First-principles data

Ca2ZrTiO6 (P4/mmm) was studied in DD-r2SCANH, where its computed Eg^dir equals 4.114 eV. Within GW (G0W0@r2SCAN), Pb2ZrSnO6 (Pmm2) (+1% biaxial strain in the (001) plane) is found to have a computed Eg^dir of 3.806 eV. Within HSE06+D3(BJ), C₁₆H₁₅ (P-1) (P = 0.5 GPa) (remark: doubtful: the cell isn't fully relaxed) is found to have a computed Eg^dir of 1.575 eV. Within LDA+U, Sr₃Sb₂O₈ (R-3m) is found to have a computed Eg^dir of 2.645 eV.